Task: estimate the LDA result for Cu₄Co₄Pt₂MnNi in No. 139 (remark: doubtful: it includes the strain energy of another functional's geometry).
Answer: alloy formation enthalpy from the P4/mmm parent compounds Cu₂Co₂PtNi and Cu₂Co₂PtMn -32.08 meV per atom